Calculated properties

amorphous InGaZnO4 (cooled at 270 K/ps), In atom (bonded to 6 O; 3.75 Å from the defect) at an O vacancy (charge 0; the missing O was bonded to 2 In and 1 Ga; nearest metals In at 1.7 Å, In at 2.1 Å, Ga at 2.4 Å, Ga at 3.1 Å and Ga at 3.4 Å) by r²SCAN (remark: not checked against measurements; a learned potential made the glass; the structure isn't a minimum in HSE06; with the core hole its sign may differ) → initial-state In 1s core-level shift (CLS) from the mean In binding energy in the defect-free film -0.36 eV, initial-state In 1s core-level shift (CLS) from the same atom's binding energy in the pristine structure 0.09 eV